Calculated properties

3C-SiC:Mg (F-43m, 1.56% of Si sites, [Mg] = 7.6×10²⁰ cm⁻³) (periodic array of neutral dopants, at the undoped r2SCAN lattice, no spin-orbit coupling) was studied in LAK on r2SCAN geometries (remark: not checked against measurements), where its spin magnetic moment per dopant atom equals 2 Bohr magnetons, its magnetisation projected onto the Mg atom equals 0.06 Bohr magnetons and its magnetic moment on the ligands of Mg equals 0.70 Bohr magnetons. Within PBEsol, aluminum migration along a Σ5 [001](310) symmetric tilt grain boundary of bcc-Mo (remark: the same calculation in r2SCAN missed its lab check) is found to have an aluminum interstitial or interstitialcy migration barrier in the [001] direction of 0.96 eV and an aluminum interstitial or interstitialcy migration barrier in the [1$\bar{3}$0] direction of 0.96 eV. a single Cr atom adsorbed at the B step edge (triangular microfacet) of Pd(111) was studied in PBEsol (remark: the adatom is metastable, as it's lower once it enters or rearranges the surface), where its first-neighbor distance to Pd at the foot of the step equals 2.41 Å, its Bader charge at the step's foot equals 0.83 e and its absolute Hirshfeld spin magnetic moment at the base of the step equals 3.38 Bohr magnetons. The Hf$_{Al}$–Si$_{Al}$ complex in AlN (charge +1, spin 1/2, about C1 symmetry, nucleus: Al with 4 N at 1.87 to 1.90 Å, 3.03 Å from the atom with the most spin) was studied in DD-PBE0 on HSE06 geometries (remark: sensitive to the k-mesh), where its e²qQ/h of ²⁷Al equals -3.71 MHz and its atomic spin population (Voronoi partitioning) equals 0.015 electrons. Within RPBE//rev-vdW-DF2, the reaction Si2Cl6* → 2 SiCl3* on Co/Si-terminated CoSi(100) precovered with 0.6 iPr-dad per nm² (1.56 nm² cell, iPr-dad: 1,4-diisopropyl-1,4-diazabutadiene) (remark: the saddle is mainly another motion than the bond's breaking; the clean surface's cell may differ in width; further bonds break past the saddle) is found to have an E$_{TS}$(covered) − E$_{TS}$(clean), both relative to the gas phase of 0.16 eV. a junction of two fcc Ir(111) electrodes with 3.5 H atoms per nm² between them (listed from the bottom up, close-packed rows parallel, the two leads aligned) was studied in r2SCAN (remark: an idealized interface), where its net Bader charge per unit area of the H equals -0.3 e/nm². An ordered monolayer of the phosphonic acid C4H11O3P (R-PO(OH)2 → RPO3H* + ½ H2, R = butyl) on bare Pt(111) (4.28 molecules per nm², 2 per cell) was studied in optB88-vdW on rev-vdW-DF2 geometries (remark: not checked against measurements; noisy by about 0.05 eV), where its substrate work function before coating equals 5.99 eV. indium-doped HfO$_2$ in the polar Pca2_1 phase, In on 6.25% of cation sites with compensating V_O on 1.56% of O sites ((001) film at -2% biaxial strain, one quasi-random Hf30In2O63 cell, uniform polarization reversal with oxygen crossing the cation planes, through Pbcm) was studied in PBEsol (remark: the same calculation in r2SCAN+rVV10 missed its lab check; real films switch at far lower fields), where its E$_c$ (intrinsic, max. path slope, forward) equals 23.3 MV/cm and its intrinsic coercive field from max. dE/dP along the path, backward switching equals 22.1 MV/cm. Within r2SCAN molecular dynamics, one impact of a neutral 25 eV Ne atom on clean Cu(111) surface (incident along the normal, on a line that passes 0.71 Å from Cu at the top and 1.90 Å from Cu at the top, slab at 0 K, at the moment of the greatest force on the projectile) (remark: the pseudopotentials make the closest collision's repulsion too low; one trajectory, not a mean) is found to have a projectile distance to the closest copper atom of 1.23 Å, a height of the topmost host atom minus that of the projectile of -0.86 Å and an E$_{kin}$ of the projectile of 7.93 eV. Within r2SCAN, an O atom (bonded to 2 In, 1 Ga and 1 Zn; 3.67 Å from the defect) at an O vacancy with one H 2.9 Å away (charge -1; as H on metal; the missing O was bonded to 2 In, 1 Ga and 1 Zn; the metals nearest to the vacant site are In at 1.4 Å, Ga at 1.7 Å, In at 2.5 Å, Zn at 2.5 Å and In at 3.6 Å) in In-Ga-Zn oxide (amorphous, 3:1:1 metal atomic ratio) (remark: such values missed their lab check; a learned potential made the glass; metals trap two of the electrons, and in HSE06 such forms are almost never as stable as charge +1) is found to have a ¹⁷O quadrupole coupling constant (C_Q) of 1.53 MHz and an EFG asymmetry parameter η of 0.65. the first intermediate of Si–O bond scission in Si(OSiH$_3$)(OH)F-OSiH$_3$ (SiO$_2$ cluster model) by aqueous H$_2$F$_3$⁻ (3 further explicit waters, etchant at 1 mol/L, associative path; at this point: adduct) was studied in B3LYP-D4/C-PCM, where its d(Si–O) for the bond to the leaving group equals 1.681 Å. interstitial O near the interface of Al2SiO5 on GaN(0001) (3.1 Å into the amorphous Al2SiO5 from interface 2, the N face, (000-1), of GaN against Al2SiO5, bonded to 1 Al + 1 O at charge +1, bonded to 1 Al + 1 Si at charge -2) was studied in HSE06 (remark: one site in one model; shallow levels aren't counted; includes a wider rearrangement of the stack; the defect moves or rebonds away from this site), where its stable charge state at the VBM of GaN equals 1 e and its lowest-energy charge state with the Fermi level at the GaN CBM equals -2 e.